Calculated properties

When Al3Pt2 (P-3m1) is calculated with EAM (force field), the atomic volume is 16.4 Å^3/atom.
When Sn on the Sb site in a sheet of Cu2Sb2S5 (substituted fraction x = 1/8) is calculated with r2SCAN+D3(BJ)-ATM (remark: doubtful: the cells may differ in a second way, such as a distortion that only some of them made, so their differences needn't come from the stated change), the energy of substitution is -0.56 eV.
When Pd on the Ru site in cubic Ba2RuIrGa6 (Fm-3m, cubic) (substituted fraction x = 1/4) is calculated with DFT-r2SCAN, the DOS within ~0.4 eV of E_F is 0.398 states/eV per atom.
When Mg2Y3Sc (P4/mmm) is calculated with r2SCAN+SOC (remark: doubtful: it includes the strain energy of another functional's geometry), the ΔH_f is -0.06 eV per atom.
We ran MACE-MPA-0 (machine-learned potential) on a neutral Si vacancy defect (next to 6 Ni and 3 Ti) in hexagonal TiNiSi (P-62m, hexagonal) (pure-element reservoirs, 27-atom supercell) and found that its E_f is 2.74 eV.
We ran HISS on tetragonal Ca4Au3Sb (I4/mmm, tetragonal) and found that its DOS within ~0.4 eV of E_F is 0.364 states/eV per atom.
When a (110)-oriented surface of tetragonal CaY2Cu (P4/mmm, tetragonal) (slab thickness = 12.4 Å) is calculated with DFT-r2SCAN, the γ_surf is 0.81 J/m^2.
We ran DFT-HSE06 on the (100) surface of Mg6AuZn (I4/mmm) (11.4 Å film) and found that its DOS within ~0.2 eV of E_F is 0.354 states/eV per atom.